r2SCAN predicts that rhombohedral palladium hydride (space group R3m) has a logarithmic moment ω_log of the Eliashberg spectral function at the r2SCAN level of 30.2 meV, an intrinsic London penetration depth calculated with r²SCAN of 44 nm, a ξ_clean (r²SCAN) of 14 nm, a spread of SC gap Δ(k) over the FS, r2SCAN of 52 % and a r2SCAN product λ⟨ω²⟩ of EPC constant and mean square phonon frequency of 2061 meV².